Calculated properties

Calculations on RhPt (R-3m) with HSE06 yield an atomic volume of 14.3 Å^3/atom. With PET-OMAD-S (machine-learned potential), we obtain for ZnPb3STe3 (R3m) an E_form of -0.34 eV per atom. Calculations on MgCd2Se3 (Cmc21) with HSE06 yield a theoretical E_gap of 2.27 eV. Calculations on potassium tantalum oxide (KTaO3) (Pm-3m) (+2% uniaxial strain along [111]) with PET-OMAD-S (machine-learned potential) yield a strain energy of 3.696 meV atom⁻¹ and an applied uniaxial stress (σ > 0 for tension) of 4.717 GPa. With HSE06, we obtain for Ca4P2ClI (R-3m) a Debye temperature Θ_D from the average sound velocity of 299.0 K. Calculations on Ga2AgLa (R-3m) with PBEsol (remark: without LO-TO splitting) yield a highest phonon wavenumber at q = 0 (without LO–TO splitting) of 187 1/cm. With PET-OMat-S (machine-learned potential), we obtain for Sn2CuNiCo (P3m1) (remark: without LO-TO splitting) a highest phonon wavenumber at q = 0 (without LO–TO splitting) of 256 1/cm. With HSE06, we obtain for Ga4MgP4S (R3m) (remark: doubtful) an effective mass of electrons of 0.35 m₀. Calculations on Na2RbP (R-3m) with SevenNet-0 (machine-learned potential) (remark: doubtful: it relaxed to a cell whose proportions differ from the given one's by over 8%) yield an isotropic shear modulus μ (Hill approximation) of 6.76 GPa, a Young's modulus (Voigt–Reuss–Hill average) of 16.67 GPa, an elastic constant C11 of 38.04 GPa, an elastic constant C12 of 9.75 GPa, an elastic constant C13 of -0.60 GPa and an elastic constant C33 of 14.84 GPa. Calculations on MgSc2SiN4 (I-42m) with MACE-MPA-0 (machine-learned potential) yield an atomic volume of 12.7 Å^3/atom. With PBEsol, we obtain for Pb2Ag4S2Te3Se (P1) (on the lattice of Ag4Sn2S2Te3Se) a density of states within about 0.4 eV of the Fermi energy of 0.568 states/eV per atom. With PBEsol, we obtain for PdBa2O4 (Cmmm) an isotropic shear modulus μ (Hill approximation) of 34.76 GPa, a Young's modulus (Voigt–Reuss–Hill average) of 91.95 GPa, a Poisson's ratio (Voigt–Reuss–Hill average) of 0.323, a longitudinal acoustic velocity (polycrystalline average) of 4.921 km/s, an isotropic aggregate V_S of 2.518 km/s and a Debye temperature Θ_D from the average sound velocity of 313.3 K.